Calculated properties

Q: What does HSE06 on r2SCAN geometries give for the metal atom (of those within 4 Å) whose 1s level changes most at an O vacancy (charge +2) in amorphous In-Ga-Zn oxide (In:Ga:Zn = 10:1:1) (remark: such values missed their lab check, which had only other elements; a learned potential made the glass; some sites aren't minima in HSE06; some sites include a lasting rearrangement of the glass)?
A: The size of the quadrupole coupling C_Q of ¹¹⁵In (mean over 16 sites where that is In) is 293 MHz, the size of the quadrupole coupling C_Q of ¹¹⁵In (lowest of 16 sites where that is In) is 101 MHz, the size of the quadrupole coupling C_Q of ¹¹⁵In (highest of 16 sites where that is In) is 578 MHz and the scatter (1σ) of the size of the quadrupole coupling C_Q of ¹¹⁵In (over 16 sites where that is In) is 136 MHz.

Q: What does HSE06 on r2SCAN geometries give for a metal with a share of the trapped electrons at interstitial H (charge -1; with two electrons trapped on metals) in a-InGaZnO₄ (low density, 5.53 g/cc) (remark: such values missed their lab check, which had only other elements; a learned potential made the glass; some sites may ionize in a larger cell; some sites aren't minima in HSE06; most sites include a lasting rearrangement of the glass; most sites are probably less stable than at charge +1)?
A: The size of the quadrupole coupling C_Q of ¹¹⁵In (mean over the 5 sites where it's bonded to 5 O) is 213 MHz.

Task: estimate the HSE06 on r2SCAN geometries result for a metal with a share of the trapped electrons at interstitial H (charge -1; with two electrons trapped on metals) in amorphous oxide of In and Ga in the atomic ratio 1:2 (remark: such values missed their lab check, which had only other elements; a learned potential made the glass; some sites may ionize in a larger cell; most sites include a lasting rearrangement of the glass; most sites are probably less stable than at charge +1).
Answer: size of the quadrupole coupling C_Q of ¹¹⁵In (mean over 12 sites where that is In) 293 MHz, size of the quadrupole coupling C_Q of ¹¹⁵In (lowest of 12 sites where that is In) 156 MHz, size of the quadrupole coupling C_Q of ¹¹⁵In (highest of 12 sites where that is In) 453 MHz, scatter (1σ) of the size of the quadrupole coupling C_Q of ¹¹⁵In (over 12 sites where that is In) 78 MHz, size of the quadrupole coupling C_Q of ¹¹⁵In (mean over the 3 sites where it's bonded to 3 O) 387 MHz and size of the quadrupole coupling C_Q of ¹¹⁵In (mean over the 5 sites where it's bonded to 4 O) 294 MHz

Q: What does HSE06 on r2SCAN geometries give for the metal atom (of those within 4 Å) whose 1s level changes most at interstitial H (charge +1) in amorphous In-Ga-Zn-O (In:Ga:Zn = 2:1:2) (remark: such values missed their lab check, which had only other elements; a learned potential made the glass; some sites include a lasting rearrangement of the glass)?
A: The size of the quadrupole coupling C_Q of ¹¹⁵In (mean over 6 sites where that is In) is 227 MHz, the size of the quadrupole coupling C_Q of ¹¹⁵In (lowest of 6 sites where that is In) is 142 MHz, the size of the quadrupole coupling C_Q of ¹¹⁵In (highest of 6 sites where that is In) is 357 MHz, the scatter (1σ) of the size of the quadrupole coupling C_Q of ¹¹⁵In (over 6 sites where that is In) is 88 MHz, the size of the quadrupole coupling C_Q of ¹¹⁵In (mean over the 3 sites where it's bonded to 5 O) is 281 MHz and the size of the quadrupole coupling C_Q of ¹¹⁵In (mean over the 3 sites where it's bonded to 6 O) is 172 MHz.